Calculated properties

monoclinic V2Al3 in C2/m, +2% uniaxial strain along [001] | HSE06 (remark: without LO-TO splitting) | highest zone-center phonon 371 cm⁻¹